Compound & Symmetry & Theory & Shear modulus μ [GPa] & Tensile modulus [GPa] \\
\hline
NiPd2 & Immm, no. 71 & GGA-PBEsol & 69 & 187 \\
NaCa3Mn4Te8 & R-3m & r²SCAN & 22 & 57 \\
KV4O8(PO4)·4H2O & P2/c, no. 13 & r2SCAN+U & 20 & 51 \\
Nb6Mn6BeGe5 & P-62m, no. 189 & r2SCAN+rVV10 & 106 & 260 \\
FeV(BO3)2 & P21/c, no. 14 & r2SCAN+U & 101 & 258 \\
Fe3GaO6 & Pna21 & r²SCAN & 73 & 193 \\
Ba2CuNiMn2N3 & Immm, no. 71 & r²SCAN & 28 & 77 \\
NiTh5N4 & Cmcm, no. 63 & r²SCAN & 74 & 192 \\
TiNbAs2 & P21/m, no. 11 & r²SCAN & 70 & 179 \\
FeBe4Si & F-43m, no. 216 & r²SCAN & 176 & 401 \\
ScFeC2 & P63/mmc, no. 194 & GGA-PBEsol & 123 & 306 \\
Nb5Te4 & I4/m, no. 87 & r²SCAN & 42 & 107 \\
NiPdCu2 & P4/mmm, no. 123 & GGA-PBEsol & 65 & 176 \\
Ca2PN3 & Cmce, no. 64 & r²SCAN & 77 & 192 \\
Ni2FeOsO6 & R3, no. 146 & r2SCAN+U & 86 & 226 \\
BaBeSiO4 & P63, no. 173 & r2SCAN+rVV10 & 62 & 158 \\
MgNi15Ge4 & P4/mmm & r²SCAN & 95 & 246 \\
SiB12C2 & Cm, no. 8 & r²SCAN & 166 & 403 \\
ZrFe4Al8 & I4/mmm & r²SCAN & 95 & 228 \\
Tl5Te2Cl & I4/mcm, no. 140 & r2SCAN+rVV10 & 12 & 31 \\
Mo2FeCoPt4 & P4/mmm & r²SCAN & 132 & 336 \\
Ba2Ag(PO4)2 & P21/c, no. 14 & r²SCAN & 23 & 59 \\
Hf2VO6 & P42/mnm, no. 136 & r2SCAN+U & 112 & 289 \\
FeOs4Al3 & P4/mmm & r²SCAN & 140 & 356 \\
Be3AlN3 & P63/mmc, no. 194 & r²SCAN & 201 & 471 \\
Lu4Cu4Mn3FeSc4O20 & Cm & r2SCAN+U & 49 & 134 \\
BeTi11O20 & P-1 & r2SCAN+U & 80 & 207 \\
V3MoO6 & Ia-3, no. 206 & r2SCAN+U & 79 & 212 \\
PtO(OH)2 & P212121, no. 19 & r²SCAN & 49 & 123 \\
FeNi3As8 & P2/m, no. 10 & r²SCAN & 78 & 192 \\
Mn9Ga5Al2 & P4/mmm, no. 123 & r²SCAN & 68 & 161 \\
YAlB2O6 & C2/c, no. 15 & r²SCAN & 144 & 355 \\